| formula | case | theory | net Bader charge on the adsorbate [e] | vacuum level shift on adsorption [eV] |
|---|---|---|---|---|
| SiMe4 adsorbed on Si(111), with one Cl on each top Si atom | adsorbed as the whole molecule, 0.87 per square nanometre | r²SCAN+rVV10 | 0.00 | 0.02 |